r2SCAN meta-GGA gives (100) cleavage of ZnCu (space group Pm-3m) (cleaved between atomic layers 1.46 Å apart, one surface Zn-terminated and the other Cu-terminated) a decohesion energy without relaxation at a separation of 0.15 Å beyond the equilibrium interplanar spacing of 0.073 J/m^2, a decohesion energy without relaxation at a separation of 0.3 Å beyond the equilibrium interplanar spacing of 0.254 J/m^2, a decohesion energy without relaxation at a separation of 0.45 Å beyond the equilibrium interplanar spacing of 0.506 J/m^2, a decohesion energy without relaxation at a separation of 0.6 Å beyond the equilibrium interplanar spacing of 0.779 J/m^2, a decohesion energy without relaxation at a separation of 0.7 Å beyond the equilibrium interplanar spacing of 0.968 J/m^2 and a decohesion energy without relaxation at a separation of 0.8 Å beyond the equilibrium interplanar spacing of 1.157 J/m^2.
r2SCAN meta-GGA gives zinc on the hafnium site near the interface of a-HfO2 on a-In3GaZn2O8 (2.0 Å deep into the amorphous HfO2 from interface 1, 8-fold coordinated by O, Fermi level at a-In3GaZn2O8 VBM, hcp Zn and hcp Hf as references) (remark: one site in one model; includes a wider rearrangement of the stack; not checked against measurements) an E_f (q = 0) of 8.87 eV.
r2SCAN+rVV10 predicts that a single ruthenium adatom at the B-type step edge, with its triangular microfacet, on magnesium (0001) (remark: this method missed its lab check on barriers; the search for paths was incomplete; the adatom is metastable, as it's lower once it enters or rearranges the surface; it may sink or react before it hops; a saddle lies slightly off the traced path; a lower route may have been missed; functionals disagree on its spin) has a step-descent barrier by hopping, from the upper step edge of 0.821 eV.
HISS gives F substituting for O (F_O) in wurtzite beryllia (space group P63mc) (total magnetization (μB): 1 for q = -2, 0 for q = -3, metastable minimum for q = -2) (remark: it has rearranged away from the named sites; one charge is never the lowest (negative U); one vibration describes it poorly; such values missed their lab check) an electron–phonon coupling strength (Huang–Rhys factor) in charge state -2, from the geometry of charge state -3 of 45, an effective vibrational energy ħΩ of the charge -2 state along the -2/-3 configuration coordinate of 49 meV, an electron–phonon coupling strength (Huang–Rhys factor) in charge state -3, from the geometry of charge state -2 of 40, an effective vibrational energy ħΩ of the charge -3 state along the -2/-3 configuration coordinate of 50 meV and a PL FWHM (0 K, hole capture, initial charge -3) of 0.65 eV.
rev-vdW-DF2 predicts that an ordered monolayer of the alkyne C20H38 (R-C≡CH → RCC* + ½ H2, R = octadecyl) on adsorbate-free Ni(111) surface (coverage 3.85 molecules nm⁻², 1 per surface cell) has a tail gauche bond count of 0 per cell, an average number of bonds to the surface of 5 per molecule and a mean bond length between adsorbate C and surface Ni of 1.93 Å.
RPBE//rev-vdW-DF2 predicts that the reaction Cu(P(CH3)3)(acac)* → Cu(acac)* + P(CH3)3* on Al-terminated θ-CuAl2(001) precovered with 16.4 H per nm² (1.83 nm² cell, acac: acetylacetonate) (remark: the saddle has no imaginary mode on a rigid slab; the surface itself rearranges; the layer rearranges into a higher form than its reference, and a lower one may exist; may include a further rebuilding of the surface) has a transition-state energy referenced to the vapor-phase reactant of 1.81 eV.
r2SCAN+rVV10 gives the band of the Si-O stretch of OH bonded to Si (mixed with the wag of CH2 bonded to C and Ru; motion of the slab's own bonds; the higher in wavenumber of 2 such; one mode per cell) at the reacting site after the step O-H* + Ru(EtCp)(dmpd) → O-Ru(dmpd)* + EtCpH (dmpd = 2,4-dimethylpentadienyl) on α-cristobalite SiO2(101) with 4.9 single silanols per nm² (1.6 nm² cell) (remark: such values missed their lab check in r2SCAN+rVV10; the product may have lower forms) a harmonic vibrational frequency of 962 1/cm.
r2SCAN meta-GGA gives the bound Cl–vacancy pair, with the vacancy on the C site, in Ti2CN (space group I41/amd) (Cl coordinated by 6 Ti + 5 N + 7 C, one N relocated to an C site) (remark: not checked against measurements; the lowest interstitial has a host atom off its site, which may take a high barrier to reach; in the undisturbed crystal it would dissolve less, bind to vacancies much more strongly and perhaps move faster; the small cell strains the interstitial, raising its energy; the lone vacancy reconstructs, with one N atom moved from its own site to a site of C) an interstitial Cl–vacancy binding energy without zero-point correction (positive = attractive) of 6.12 eV and a binding energy E_b between the vacancy and the Cl interstitial (zero-point vibrations included, positive if binding is favourable) of 6.12 eV.
r2SCAN meta-GGA predicts that Rh on In's site in bixbyite In2O3 (space group Ia-3) (on the In site with 6 O neighbours at a mean 2.18 Å, net spin 2 μB at charge +2 and 1 μB at charge +1) (remark: the host also self-traps holes; such energies were too low in their lab check) has a vertical photoionization energy for hole emission from charge state +2 of 0.71 eV.
r2SCAN+rVV10 predicts that the reaction CCTBA → CO* + C11H10Co2O5* (dissociative adsorption) on clean molybdenum (110) surface (surface cell area 1.12 nm²) has a zero-point vibrational contribution to ΔE_ads in the pre-reaction state of -0.13 eV and a ZPE correction to the reaction energy, separated reactants → product of -0.13 eV.
r2SCAN molecular dynamics gives the recoil ejection of O from the surface of initially bare cubic TaN(100), then modified (added O: 1.3 per nm²) (9.124 eV primary knock-on atom O in the topmost position, 1 O–Ta bond to the slab, directed along the normal toward vacuum, 0.77 nm² cell, 0 K, one simulation) a normal kinetic energy of the O atom at 5.49 fs of 6.01 eV, a normal kinetic energy of the O atom at 12.89 fs of 2.88 eV, a normal kinetic energy of the O atom at 23.46 fs of 1.51 eV, a normal kinetic energy of the O atom at 35.08 fs of 0.97 eV and a normal kinetic energy of the O atom at 51.68 fs of 0.64 eV.
r2SCAN ΔSCF on r2SCAN+rVV10 geometries predicts that a surface Sn atom (bonded to 5 O, and to N of the adsorbate; 1.3 Å below the adsorbate-free surface's top heavy atom) beside reacted HfCp(NMe2)3 (split into C9H17HfN2 (on O) and C2H6N (on Sn)) on bare rutile SnO2(110) (coverage 0.78 per nm²) (remark: its lab check passed, but had no case like this; its calibration, in a metal, may not carry over; other products may be lower) has a Sn 3d5/2 binding energy (referenced to the vacuum level of the adsorbate-free surface, calibrated to one measured line) of 492.75 eV.
r2SCAN on HSE06 geometries predicts that Hf substituting for Si complexed with Ge substituting for Si (Hf_Si–Ge_Si) in beta-trisilicon tetranitride (charge -1, spin 1/2, about C1 symmetry, nucleus: Si with 4 N at 1.72 to 1.74 Å, 4.61 Å from the atom with the most spin) (remark: this charge is never the stable one; the isotropic part lacks core polarization) has a ²⁹Si a_iso of -73.3 MHz and a ²⁹Si anisotropic HFCC A_aniso (A∥ = A_iso + 2A_aniso) of -4.02 MHz.
HSE06 on r2SCAN geometries gives an O atom (bonded to 1 In and 3 Zn; to 2 In and 2 Zn without the defect; 2.03 Å from the defect) at an O vacancy with one H 3.5 Å away (charge -1; as H on metal; the missing O was bonded to 1 In and 3 Zn; the metals nearest to the vacant site are Zn at 1.5 Å, Zn at 2.0 Å, Zn at 2.1 Å, In at 2.1 Å and In at 3.5 Å) in a-InZnO (In:Zn = 1:3) (remark: such values missed their lab check; a learned potential made the glass; it may ionize in a larger cell; metals trap two of the electrons, and in HSE06 such forms are almost never as stable as charge +1) a ¹⁷O C_Q of -0.91 MHz.
transition-state theory on r2SCAN+rVV10 predicts that the reaction InMe2* → InMe* + Me* (further dissociation; following InMe3 → InMe2* + Me*; the grafted In is bonded to two Ge of the surface) on bare Ge(100), with buckled dimers (p(2×2)) (surface cell area 1.28 nm²) (remark: not checked against measurements) has a log10 of the rate constant in s⁻¹ at 100 °C of 7.9, a log10 of the rate constant in s⁻¹ at 200 °C of 8.9, a log10 of the rate constant in s⁻¹ at 300 °C of 9.6 and a log10 of the rate constant in s⁻¹ at 400 °C of 10.0.
LC-ωPBE-D3(BJ)/SMD//B3LYP-D4 gives the aqueous oxidation of the Si-Si bond of SiH(OSiH3)2-SiH3 (a cluster model of silicon's native oxide) by H2SO5 (3 further explicit waters, etchant at 1 mol/L, its parts already together, an alternative to the lowest path found, multistep oxidation) (remark: this method missed its lab check) an overall free-energy barrier ΔG‡ (25 °C, largest climb from the reactants or any earlier minimum) of 119.3 kJ mol⁻¹.
DFT (PBEsol) gives Sr5Ti4O13 Ruddlesden–Popper phase, 2 Al_Ti + 1 V_O per 2 f.u. (minimum-energy arrangement found, unstressed, SG C2, Ruddlesden-Popper parent axes a ≤ b, single domain, T = 0 K, fixed strain) (remark: the same calculation in r2SCAN+rVV10 missed its lab check; the cell is polar, so this may be a frozen ferroelectric's response) an effective k value along b over ±1 MV/cm of 87.8, a change in polarization along b on applying 1 MV/cm of 7.69 μC/cm2 and an energy storage density at 1 MV/cm along b of 3.27 J/cm³.
RPBE on rescaled r2SCAN geometries gives a single F atom inserted into amorphous W36Si14N50 (zero-point energy omitted, average of the model structures) (remark: not checked against measurements; the glass itself settled at a site, which makes this unsure; a most stable site has a host atom moved to another place, and a lower one may have been missed; a cell of the glass isn't fully settled; the settled glass's own saddles weren't calculated, which makes the barrier unsure; an unconverged hop may be higher; for H in metallic glasses such barriers are mostly above the measured ones; a learned potential made the glass) an E_a,diff of 3.47 eV.
r2SCAN meta-GGA predicts that an In atom (bonded to 5 O; 2.93 Å from the defect) at an O vacancy holding two H (charge +2; as one H on metal and a hydroxyl; the missing O was bonded to 1 In and 2 Ga; nearest metals Ga at 2.0 Å, Ga at 2.1 Å, In at 2.4 Å, In at 3.0 Å and Ga at 3.7 Å) in a-InGaO (In:Ga = 2:1) (remark: not checked against measurements; a learned potential made the glass; without the cell's charged background, about 0.2 eV higher per unit of positive charge; with the core hole its sign may differ) has an initial-state In 1s core-level binding energy shift relative to the In average in the defect-free film of 0.38 eV and an initial-state In 1s core-level binding energy shift relative to the same atom in the defect-free structure of 0.17 eV.
rev-vdW-DF2 predicts that adsorbed SiCl3 on Si/Ti-terminated Ti5Si3(0001) (remark: the program warned about an electronic state) has a total net Bader charge summed over the adsorbate atoms of -0.93 e, a work function change upon adsorption at one adsorbate per 1.44 nm² of 0.06 eV and a highest harmonic vibrational frequency of the adsorbate of 440 1/cm.
LAK on r2SCAN geometries gives an O atom (bonded to 1 Ga and 3 Zn; 3.20 Å from the defect) at an O vacancy holding one H (charge +1; as H on metal; the missing O was bonded to 2 Ga and 1 Zn; nearest metals Ga at 1.8 Å, Zn at 2.0 Å, Ga at 3.1 Å, Ga at 3.5 Å and Zn at 3.6 Å) in a-GaZnO (Ga:Zn = 1:1) (remark: such values missed their lab check; a learned potential made the glass; the sign means little, as η is near 1) a ¹⁷O C_Q of 3.60 MHz.
transition-state theory on HSE06-D3(BJ)//r2SCAN+rVV10 gives the reaction Zn(C2H5)2(g) → ZnC2H5* + C2H5* (dissociative adsorption) at two atoms of one trimer (bare As and bare As) on clean InAs(111)B-2×2 (1.92 nm² cell) (remark: r2SCAN+rVV10 missed its lab check on barriers) a decadic logarithm of the rate per available site in 1/s, from the gas phase over the barrier, at 1 Torr and 400 °C of 0.2, a decadic logarithm of the rate per available site in 1/s, from the gas phase over the barrier, at 1 Torr and 550 °C of 0.3, a decadic logarithm of the rate per available site in 1/s, from the gas phase over the barrier, at 1 Torr and 700 °C of 0.4, a log₁₀ of the first-order rate constant for reaction from the adsorbed state, in s⁻¹, at 400 °C of 6.5, a log₁₀ of the first-order rate constant for reaction from the adsorbed state, in s⁻¹, at 550 °C of 7.6 and a log₁₀ of the first-order rate constant for reaction from the adsorbed state, in s⁻¹, at 700 °C of 8.4.
r2SCAN meta-GGA predicts that an O atom (bonded to 4 In; 2.87 Å from the defect) at an O vacancy with one H 3.4 Å away (charge -1; as H on metal; the missing O was bonded to 3 In and 1 Zn; the metals nearest to the vacant site are In at 1.7 Å, In at 2.0 Å, In at 2.4 Å, In at 2.5 Å and Zn at 3.7 Å) in a-InZnO (In:Zn = 5:1) (remark: not checked against measurements; a learned potential made the glass; the structure isn't a minimum in HSE06; it may ionize in a larger cell; metals trap two of the electrons, and in HSE06 such forms are almost never as stable as charge +1; without the cell's charged background, about 0.2 eV higher per unit of positive charge; with the core hole its sign may differ) has an initial-state O 1s core-level binding energy shift relative to the O average in the defect-free film of 0.10 eV and an initial-state O 1s core-level binding energy shift relative to the same atom in the defect-free structure of -0.08 eV.
HSE06 hybrid DFT predicts that Co substituting for Hf (Co_Hf) in hafnon (hafnium orthosilicate) (charge -1, spin 2, about C2v symmetry, nucleus: Hf with 8 O at 2.10 to 2.28 Å, 3.49 Å from the atom with the most spin, mean of 2 alike) (remark: hardly checked against measurements for such a metal; the isotropic part lacks core polarization) has a hafnium-177 hyperfine interaction tensor eigenvalue closest to zero of -1.18 MHz, an intermediate-magnitude principal value of the ¹⁷⁷Hf hyperfine tensor of -1.27 MHz and a ¹⁷⁷Hf A-tensor eigenvalue of largest magnitude of -1.49 MHz.
optB88-vdW on rev-vdW-DF2 geometries gives an ordered monolayer of the amine C8H19N (R-NH2 → RNH2*, R = octyl) on clean α-Al2O3(1-102) surface (remark: this kind of calculation missed its lab check) a surface density that minimises the energy per molecule, of the two values 2.74 and 4.11 of 4.11 molecules/nm².
r2SCAN ΔSCF predicts that Si substituting for B complexed with O substituting for N (Si_B–O_N) in boron nitride (space group F-43m) (charge 0, atom: Si with 1 O at 1.68 Å, 3 N at 1.73 to 1.91 Å and 1 B at 2.05 Å, part of the defect) (remark: such values missed their lab check; the frozen core may make Si's shifts 10 to 20% too large) has a ΔE_B(Si 2p) relative to Si_B (q = +1) of -1.74 eV, an initial-state Si 2p binding-energy shift with respect to the Si_B defect with charge +1 of -1.45 eV and a final-state contribution to the Si 2p core-level shift relative to Si on the B site in charge state +1 of -0.29 eV.
r2SCAN on HSE06 geometries gives Be on Ga's site next to Ge on Ga's site in β-Ga2O3 (space group C2/m) (charge +1, spin 1/2, on the Ga site with 4 O at a mean 1.84 Å and the Ga site with 4 O at a mean 1.84 Å, about C1 symmetry, nucleus: O with 1 Be at 1.60 Å and 2 Ga at 1.84 to 1.95 Å, 2.65 Å from the atom with the most spin) a ¹⁷O quadrupolar coupling constant C_Q of 4.97 MHz and a net unpaired spin inside the atomic Voronoi polyhedron of 0.057 electrons.
HSE06 hybrid DFT gives Sr-substituted polar orthorhombic HfO2 with Sr on 3.12% of cation sites, having compensating vacancies on 1.56% and uncompensated vacancies on 1.56% of its O sites (no applied stress, one SQS realization with cell contents Hf31SrO62) (remark: not checked against measurements) a bulk modulus (Voigt–Reuss–Hill average) of 206 GPa and a VRH shear modulus of 108 GPa.
ωB97M-V/C-PCM//B3LYP-D4 gives the cleavage of the Si–Si bond in the Si cluster model Si(OH)3-SiH2F by aqueous F⁻ (3 additional explicit water molecules, 1 M etchant, associative pathway, not the lowest path found) (remark: this method missed its lab check) an overall free-energy barrier ΔG‡ (25 °C, largest climb from the reactants or any earlier minimum) of 38.0 kJ mol⁻¹.
LAK on r2SCAN geometries gives a Ga atom (bonded to 5 O and 1 H; to 6 O without the defect; 1.93 Å from the defect) at an O vacancy holding one H (charge -1; as H on metal; the missing O was bonded to 1 In and 3 Ga; nearest metals Ga at 1.8 Å, Ga at 2.0 Å, In at 2.5 Å, Ga at 2.5 Å and Ga at 3.1 Å) in a-In–Ga–Zn–O with cation ratio In:Ga:Zn = 1:4:1 (remark: such values missed their lab check; a learned potential made the glass; metals trap two of the electrons, and in HSE06 such forms are almost never as stable as charge +1) a C_Q (e²qQ/h) of ⁷¹Ga of -9.5 MHz.
RPBE//rev-vdW-DF2 predicts that the reaction Ru(C2H5)Cp(CO)2* + H* → Ru(C2H5)(CO)2* + CpH* on Ru(10-11) (remark: the saddle is only one stage's, and another may be higher; DFT didn't follow the whole path) has a reaction barrier referenced to the separately adsorbed reactants of 0.91 eV.
harmonic transition-state theory on RPBE//rev-vdW-DF2 predicts that the reaction Ir(cod)(Cp)* → Ir(cyclo[CCH2CH2CHCHCH2CH2CH])(Cp)* + H* on Ir(211) precovered with 7.7 NH per nm² (1.82 nm² cell, cod: 1,5-cyclooctadiene) (remark: any barrier to entering the layer is left out; may be too fast, as any rise to the separated fragments isn't counted) has a log10(s_r) at 300 °C, with s_r the reactive sticking coefficient without blocking by the layer of -28.8.